Compound & Symmetry & Functional & Remark & Formation enthalpy [eV/atom] \\
\hline
Si$_4$TaTi$_3$ & Pmmm, #47 & TPSS & doubtful: it includes the strain energy of another functional's geometry & -0.51 \\
Co$_2$Fe$_3$Pt$_7$ & P$\bar{4}$m2, #115 & DFT-PBEsol & - & -0.17 \\